Calculated properties

- Ta$_7$Cr (I4/mmm, No. 139): optB86b-vdW mean atomic volume 17.2 Å³/atom
- Mo$_3$S$_4$Se$_2$ (Cm, No. 8), under 4 GPa: r²SCAN+D3(BJ) mean atomic volume 17.5 Å³/atom
- ZnIn2Se4 (R3m): rev-vdW-DF2 formation enthalpy -0.50 eV per atom
- Ca$_4$SSe$_3$ (R$\bar{3}$m, No. 166): PBEsol elastic stiffness c33 92.28 GPa, elastic stiffness c44 43.88 GPa, VRH Poisson's ratio 0.227, longitudinal wave speed c$_L$ in a polycrystal 5.320 km s⁻¹, v$_t$ (polycrystal) 3.163 km s⁻¹, elastic Debye temperature θ$_D$ 358.5 K
- Xe (Im$\bar{3}$m, No. 229): r²SCAN+D3(BJ) mean atomic volume 62.9 Å³/atom
- TiCo$_3$Al$_2$ (P4/mmm, No. 123): PBEsol elastic stiffness c13 136.9 GPa, elastic stiffness c33 304.3 GPa, elastic stiffness c44 113.7 GPa, maximum local spin moment 0.368 Bohr magnetons, magnetocrystalline anisotropy energy E$_{MCA}$ (positive favors an easy axis) 0.000 meV per atom, uniaxial magnetocrystalline anisotropy constant K$_u$ (positive for easy axis) 0.001 MJ/m³
- SmCsSe$_2$ (R$\bar{3}$m, No. 166): PBEsol (remark: without LO-TO splitting) highest optical phonon frequency at Γ 155 cm^-1
- AlTi$_2$NbN$_4$ (R3m, No. 160), keeping the CrTi$_2$NbN$_4$ lattice: TPSS DOS within ~0.2 eV of E$_F$ 0.315 states/eV per atom